| Formula | Symmetry | System | Method | Result |
|---|---|---|---|---|
| Cs2Na2Sb2O5 | Cm | +1% biaxial strain in the (010) plane | MACE-MPA-0 (machine-learned potential) | strain energy 0.516 meV atom⁻¹; average in-plane stress (tensile positive) 0.317 GPa |
| NbWS2Te2 | P-6m2 | +2.25% shear strain between [11-20] and [0001] | LDA | mean density of states in a window of roughly ±0.2 eV centred on EF 0.763 states/eV per atom |
| YSc4InN6 | Amm2 | -2.4% biaxial strain in the (001) plane | PBEsol | strain energy 11.51 meV atom⁻¹; average in-plane stress (tensile positive) -5.462 GPa |
| TeMoO6 | P21/m | on the lattice of WMoO6 | PBE | calculated bandgap 0.00 eV |